First-principles data

When the electron-induced heterolytic cleavage AlCl(NCO) → Al(NCO)⁺ + Cl⁻ in the gas phase is calculated with r²SCAN-D4//ωB97X-D3(BJ) (remark: not checked against measurements), the 0 K thermochemical limit for the reaction is 8.67 eV.

We ran PBE0-D3(BJ)//ωB97X-D3(BJ) on the gas-phase dissociative electron attachment e⁻ + AsH2(NEt2) → AsH2⁻ + NEt2 (remark: not checked against measurements) and found that its 0 K thermochemical limit for the reaction is 0.94 eV.

We ran r²SCAN-D4//ωB97X-D3(BJ) on the gas-phase ion-pair formation e⁻ + SiHEt → SiH⁻ + C2H5⁺ + e⁻ (remark: not checked against measurements) and found that its 0 K thermochemical limit for the reaction is 9.56 eV.

When dissociative electron capture by gaseous MoH(CO)5 to form the MoH(CO)4⁻ anion and neutral CO is calculated with PBE0-D3(BJ)//ωB97X-D3(BJ) (remark: not checked against measurements), the 0 K thermochemical limit for the reaction is -1.40 eV.

We ran ωB97M-V//ωB97X-D3(BJ) on the gas-phase ion-pair formation e⁻ + ZnCl(OtBu) → ZnCl⁻ + OtBu⁺ (rearranged) + e⁻ (remark: not checked against measurements) and found that its 0 K thermochemical limit for the reaction is 7.29 eV.

When the gas-phase dissociative ionization e⁻ + AcOEt → OEt + CH3CO⁺ + 2 e⁻ (parent molecule: ethyl acetate) is calculated with ωB97M-V//ωB97X-D3(BJ) (remark: a structure keeps a stray imaginary mode), the 0 K thermochemical limit for the reaction is 11.08 eV.

When the gas-phase dissociative electron attachment e⁻ + Al(iBu)3 → Al(iBu)2 + iBu⁻ is calculated with PBE0-D3(BJ)//ωB97X-D3(BJ) (remark: not checked against measurements), the 0 K thermochemical limit for the reaction is 3.29 eV.

When the gas-phase dissociative ionization e⁻ + Y(vinyl)Cl2 → YCl2 + C2H3⁺ + 2 e⁻ is calculated with B2GP-PLYP-D3(BJ)//ωB97X-D3(BJ) (remark: not checked against measurements), the 0 K thermochemical limit for the reaction is 12.04 eV.

We ran B2GP-PLYP-D3(BJ)//ωB97X-D3(BJ) on dissociative ionization of gaseous SOBr2 into SOBr + Br⁺ + 2 e⁻ by electron impact (remark: not checked against measurements) and found that its 0 K thermochemical limit for the reaction is 13.25 eV.

When the gas-phase dissociative ionization e⁻ + IrO2F → IrO2 + F⁺ + 2 e⁻ is calculated with B2GP-PLYP-D3(BJ)//ωB97X-D3(BJ) (remark: not checked against measurements), the 0 K thermochemical limit for the reaction is 21.50 eV.

When the gas-phase ion-pair formation e⁻ + WF5(NEtMe) → WF4(NEtMe)⁺ + F⁻ + e⁻ is calculated with ωB97M-V//ωB97X-D3(BJ) (remark: not checked against measurements), the 0 K thermochemical limit for the reaction is 8.83 eV.

When the reaction NbCl5(g) + e⁻ → NbCl4⁺(g) + Cl(g) + 2e⁻ is calculated with ωB97M-V//ωB97X-D3(BJ) (remark: not checked against measurements), the 0 K thermochemical limit for the reaction is 10.65 eV.

When dissociative ionization of gaseous CoOBr into CoO + Br⁺ + 2 e⁻ by electron impact is calculated with ωB97M-V//ωB97X-D3(BJ) (remark: not checked against measurements), the 0 K thermochemical limit for the reaction is 15.01 eV.

When the BCl⁺ + H2O + 2e⁻ channel in electron ionization of gas-phase BCl(OH2) is calculated with r²SCAN-D4//ωB97X-D3(BJ) (remark: not checked against measurements), the 0 K thermochemical limit for the reaction is 9.66 eV.

When the gas-phase dissociative electron attachment e⁻ + GaMe(O2CH) → Ga(O2CH)⁻ (rearranged) + CH3 is calculated with r²SCAN-D4//ωB97X-D3(BJ) (remark: not checked against measurements), the 0 K thermochemical limit for the reaction is 0.85 eV.

When the gas-phase ion-pair formation e⁻ + Mo(cod)(CO)2 → Mo(CO)2⁻ + cod⁺ + e⁻ (cod: 1,5-cyclooctadiene) is calculated with r²SCAN-D4//ωB97X-D3(BJ) (remark: not checked against measurements), the 0 K thermochemical limit for the reaction is 9.82 eV.

We ran PBE0-D3(BJ)//ωB97X-D3(BJ) on the reaction TaOCl(g) + e⁻ → TaCl⁺(g) + O(g) + 2e⁻ (remark: not checked against measurements; a ground state's spin is unsure; lacks the spin-orbit correction) and found that its 0 K thermochemical limit for the reaction is 15.13 eV.

When the gas-phase dissociative ionization e⁻ + AlMe3(C2H4) → AlMe3 + C2H4⁺ + 2 e⁻ is calculated with ωB97M-V//ωB97X-D3(BJ) (remark: not checked against measurements), the 0 K thermochemical limit for the reaction is 10.54 eV.

We ran r²SCAN-D4//ωB97X-D3(BJ) on the InCl2⁺ + OH⁻ channel in the electron-impact ion-pair dissociation of gas-phase InCl2(OH) (remark: not checked against measurements) and found that its 0 K thermochemical limit for the reaction is 9.95 eV.

We ran PBE0-D3(BJ)//ωB97X-D3(BJ) on the gas-phase dissociative ionization e⁻ + Si(OH)2(OEt) → Si(OH)2 + OEt⁺ (rearranged) + 2 e⁻ (remark: not checked against measurements) and found that its 0 K thermochemical limit for the reaction is 9.19 eV.

We ran PBE0-D3(BJ)//ωB97X-D3(BJ) on the gas-phase dissociative ionization e⁻ + NbO(OMe)3 → NbO(OMe)2⁺ + OCH3 + 2 e⁻ (remark: not checked against measurements) and found that its 0 K thermochemical limit for the reaction is 11.53 eV.

When the gas-phase dissociative ionization e⁻ + Rh(C2H4)(CO) → Rh(C2H4) + CO⁺ + 2 e⁻ is calculated with PBE0-D3(BJ)//ωB97X-D3(BJ) (remark: not checked against measurements), the 0 K thermochemical limit for the reaction is 15.84 eV.

When the gas-phase dissociative electron attachment e⁻ + Mo(CO)(PF3) → Mo(CO)⁻ + PF3 is calculated with CCSD(T)//ωB97X-D3(BJ) (remark: not checked against measurements; some of this molecule's thresholds have a large triples correction; a ground state's spin is unsure), the 0 K thermochemical limit for the reaction is 0.57 eV.

When the gas-phase dissociative ionization e⁻ + ZnMe2(NCMe) → ZnMe2⁺ + MeCN + 2 e⁻ (NCMe: acetonitrile) is calculated with ωB97M-V//ωB97X-D3(BJ) (remark: not checked against measurements), the 0 K thermochemical limit for the reaction is 9.19 eV.

When the gas-phase dissociative electron attachment e⁻ + InMe(NMe2)2 → InMe(NMe2)⁻ + NMe2 is calculated with ωB97M-V//ωB97X-D3(BJ) (remark: not checked against measurements), the 0 K thermochemical limit for the reaction is 0.88 eV.

We ran ωB97M-V//ωB97X-D3(BJ) on the gas-phase dissociative electron attachment e⁻ + BEtCl2 → BCl2 + C2H5⁻ (remark: not checked against measurements) and found that its 0 K thermochemical limit for the reaction is 4.71 eV.

We ran PBE0-D3(BJ)//ωB97X-D3(BJ) on dissociative ionization of gaseous SiFBrI into SiFI + Br⁺ + 2 e⁻ by electron impact (remark: not checked against measurements) and found that its 0 K thermochemical limit for the reaction is 14.09 eV.

We ran PBE0-D3(BJ)//ωB97X-D3(BJ) on the gas-phase dissociative electron attachment e⁻ + tBuCHO → tBu + HCO⁻ (parent molecule: 2,2-dimethylpropanal) (remark: not checked against measurements) and found that its 0 K thermochemical limit for the reaction is 3.03 eV.

When the reaction TaO(OH)2(g) + e⁻ → Ta(OH)2⁺(g) + O(g) + 2e⁻ is calculated with CCSD(T)//ωB97X-D3(BJ) (remark: not checked against measurements; a ground state's spin is unsure), the 0 K thermochemical limit for the reaction is 14.90 eV.

When the gas-phase dissociative ionization e⁻ + SbHMe2 → SbMe2⁺ + H + 2 e⁻ is calculated with r²SCAN-D4//ωB97X-D3(BJ) (remark: not checked against measurements), the 0 K thermochemical limit for the reaction is 10.34 eV.

We ran B2GP-PLYP-D3(BJ)//ωB97X-D3(BJ) on the gas-phase dissociative ionization e⁻ + MoF4Cl → MoF4⁺ + Cl + 2 e⁻ (remark: not checked against measurements) and found that its 0 K thermochemical limit for the reaction is 12.14 eV.

When the gas-phase DEA reaction ZnBrI + e⁻ → ZnBr + I⁻ is calculated with CCSD(T)//ωB97X-D3(BJ) (remark: not checked against measurements), the 0 K thermochemical limit for the reaction is 0.33 eV.